Computed values

Crystal  Space group  Case  Method  Density of electronic states g(E) within roughly 0.2 eV on either side of the Fermi level [states/eV per atom]
La3Y2Au3  Immm  -  HSE06  0.728
In2Te  Cmcm  (100) surface, 8.7 Å film  HSE06  0.284